α-cristobalite SiO2(101) with 4.9 single silanols per nm², reaction O-Fe(iPr-amd)* + NH3 → O-Fe(NH2)* + HiPr-amd (co-reactant's ligand exchange; following O-H* + Fe(iPr-amd)2 → O-Fe(iPr-amd)* + HiPr-amd; the grafted Fe is bonded to one O and one OH of the surface; iPr-amd = N,N'-diisopropylacetamidinato), 1.63 nm² cell
functional: transition-state theory on rev-vdW-DF2//r2SCAN+rVV10
remark: r2SCAN+rVV10 missed its lab check on barriers; the products lie above the transition state
log10 of the rate of crossing the barrier in s⁻¹ (from the gas at 1 Torr, per free site, 100 °C): 3.7
log10 of the rate of crossing the barrier in s⁻¹ (from the gas at 1 Torr, per free site, 200 °C): 3.4
log10 of the rate of crossing the barrier in s⁻¹ (from the gas at 1 Torr, per free site, 300 °C): 3.2
log10 of the rate of crossing the barrier in s⁻¹ (from the gas at 1 Torr, per free site, 400 °C): 3.0
log10 of the rate constant of crossing the barrier in s⁻¹ (from the adsorbed state, 100 °C): 3.7
log10 of the rate constant of crossing the barrier in s⁻¹ (from the adsorbed state, 200 °C): 5.5